DFT results

r2SCAN+rVV10 gives the N_O defect (next to 2 Al and 1 As) in AlAsO4 (space group Cmmm) (1 in every 32 substituted) a substitution energy E_sub of 4.82 eV.
GGA-PBEsol predicts that the (001) face of C4Ti2V3 (space group C2/m) (slab thickness = 6.3 Å) has a calculated electronic band gap of 0.00 eV.
rVV10 predicts that PS19Se4Ta4W8 (space group P1) has a DOS within ~0.4 eV of EF of 0.434 states/eV per atom.
HSE06 predicts that a neutral Au vacancy in BaMg2Au2 (space group I4/mmm) (25-atom cell) has a DOS within ~0.4 eV of EF of 0.449 states/eV per atom.
HISS predicts that the (001) face of Cu2Li2S4Ti (space group I-42m) (slab thickness = 5.6 Å) has a calculated electronic band gap of 3.08 eV.
HSE06 predicts that the (11-20) surface of Cd2ZnSSe2 (space group P3m1) (4.1 Å film) has a calculated electronic band gap of 3.05 eV.
HSE06 gives the Nb_Ti defect in BaS4Ti (space group C2/c) (1 in every 8 substituted) a substitution energy E_sub of 1.40 eV.
HSE06 gives the (001) surface of SrPO3F (space group P21/c) (10.3 Å film) an E_vac − E_VBM of 7.93 eV.